DFT results

DFT-r2SCAN gives TaNi3Al2 in P4/mmm a lattice constant a of 2.835 Å, a lattice constant c of 9.308 Å, a density of 9.120 g/cm³, a mean distance to the nearest neighbour of 2.489 Å and a mean distance from Al to its 8 nearest neighbours of 2.456 Å.